compound & case & functional & remark & length of the new Ru-O bond in the product [angstrom] \\
\hline
hydroxylated monoclinic ZrO2(-111), with 4.5 bridging OH per nm² & reaction Ru(PhEt)(Et-chd) → Ru(PhEt)* + Et-chd (Ru(PhEt)(Et-chd) = (1-ethyl-1,4-cyclohexadiene)(ethylbenzene)ruthenium), 1.33 nm² cell & r²SCAN+rVV10 & a structure isn't fully relaxed & 2.09 \\
methylated amorphous SiO2 (a model of SiOCH), with 2.8 Si-CH3 and 1.4 OH per nm² & reaction Ru(chd)(CO)3 → Ru(chd)(CO)2* + CO (Ru(chd)(CO)3 = tricarbonyl(1,3-cyclohexadiene)ruthenium), 1.45 nm² cell & r²SCAN+rVV10 & one patch of a glass that a learned potential made; the slab may have a lower form & 2.37 \\